Computed values

1. L12 Co3V: r2SCAN meta-GGA maximum atomic magnetic moment μ_max 1.13 μ_B, volume magnetization μ0M 0.50 T, absolute spin polarisation at the Fermi level 93 %
2. FeLu6O24V5 (I-4m2): r²SCAN+U (remark: the magnetic order is undecided) maximum atomic magnetic moment μ_max 2.35 μ_B, volume magnetization μ0M 0.08 T, E(lowest non-FM order) − E(FM) 0.0 meV per magnetic atom
3. C2NaZr6 (P-3m1): r2SCAN meta-GGA (remark: the magnetic order is undecided) maximum atomic magnetic moment μ_max 0.13 μ_B, volume magnetization μ0M 0.03 T, absolute spin polarisation at the Fermi level 9 %
4. Y5V2O12 (P-1): r²SCAN+U maximum atomic magnetic moment μ_max 0.40 μ_B, volume magnetization μ0M 0.00 T, E(lowest non-FM order) − E(FM) -4 meV per magnetic atom